Computed values

[rVV10] PdCo2Ta4Se12 (space group C2/m): cell volume per atom = 22.0 Å3/atom
[r2SCAN+D3(BJ)] Ga5NP3As (11-20) surface (space group R3m), 5.6-Å-thick slab: theoretical smallest direct gap = 0.752 eV
[r²SCAN] Sc2SnN (11-20) surface (space group R-3m), 4.9-Å-thick slab: WF = 2.97 eV
[r2SCAN+D3(BJ)] YZrP2 (10-10) surface (space group R-3m), 7.7-Å-thick slab: surface energy = 2.28 J m-2
[HSE12s] NbAuAl (space group P-6m2): DOS near E_F (about ±0.2 eV) = 0.497 states/eV per atom, average band velocity magnitude at E_F = 3.145 10⁵ m/s
[r²SCAN] Sr3GeO5 (space group P-43m): unit cell dimension a = 5.303 angstrom
[MS-B86bl] ScCoPdAl (space group F-43m), V_{Co}^{0} defect, 32-atom simulation cell: DOS near E_F (about ±0.4 eV) = 0.382 states/eV per atom, spin polarisation near the Fermi level = 29.13 %, total spin magnetic moment of the cell = 6.043 μ_B, maximum site-projected spin moment = 1.324 μ_B
[GGA-PBEsol] Ti4MoN4 (space group I4/m): theoretical electronic band gap = 0.00 eV
[optB88-vdW] Al5Sb3Se3 (space group Pmm2), Si_{Al} defect (next to 3 Sb and 1 Se), 1/20 substitution: theoretical maximum bandgap in the neighbourhood of the Fermi energy = 0.839 eV, theoretical energy of the lowest unoccupied state relative to the highest occupied state = 0.000 eV
[SevenNet-l3i5 (machine-learned potential)] Zn2SeTe (space group P3m1), V_{Zn}^{0} defect (site 4 of 8), pure-element reservoirs, 48-atom supercell: energy of formation = 2.85 eV
[GGA-PBEsol] Ca2ZnGa3Al4 (space group P-4m2), V_{Ga}^{0} defect (4-fold site), pure-element reservoirs, 30-atom supercell: energy of formation = 0.75 eV
[r²SCAN] InGa5P4As2 (space group C222), P_{Ga}^{0} defect (site 2 of 3), pure-element reservoirs, 24-atom supercell: energy of formation = 2.95 eV
[r²SCAN] Zr2WCr3 (space group R-3m): cell volume per atom = 15.8 Å3/atom
[GGA-PBEsol] La3MoO6 (space group R-3) (remark: not the ground state): maximum site-projected spin moment = 1.861 μ_B
[HSE12s+SOC] PtNiZn3 (001) surface (space group C2/c), 8.6-Å-thick slab: DOS near E_F (about ±0.2 eV) = 0.301 states/eV per atom
[r2SCAN+SOC] LaYBC2 (100) surface (space group I4mm), 9.4-Å-thick slab (remark: doubtful: the cell's symmetry or starting geometry may have kept it from a lower structure): WF = 3.67 eV
[HSE] RuSn2 (space group I4/mcm), Mg substituting for Sn, 1 in 16: DOS near E_F (about ±0.4 eV) = 0.468 states/eV per atom
[HSE] Ti2NbPd (110) surface (space group P4/mmm), 6.7-Å-thick slab: WF = 4.06 eV
[GGA-PBEsol] MnPdNi4 (space group P-1): cell volume per atom = 11.5 Å3/atom
[optPBE-vdW] MnS (space group Cmc21), Sb substituting for S, 1 in 16 (remark: doubtful: it includes the strain energy of another functional's geometry): substitutional energy = 3.50 eV
[GGA-PBEsol] K4SrCd3Bi4 (space group I-42m): shear sound speed (polycrystalline) = 1.346 km/s, elastic Debye temperature θ_D = 135.9 K
[r²SCAN] Ca2S (space group R-3m), V_{S}^{0} defect, 24-atom simulation cell: average nearest-neighbor outward relaxation at the defect site = -0.009 angstrom, maximum host-atom displacement = 0.045 angstrom
[GGA-PBEsol] Ca2Ag4ZnAl3 (space group P-4m2), Pb_{Ag} defect (site 3 of 3), 1/16 substitution: DOS near E_F (about ±0.4 eV) = 0.485 states/eV per atom
[PET-OMat-S (machine-learned potential)] IrPt2Al4 (space group C2/m): cell volume per atom = 15.5 Å3/atom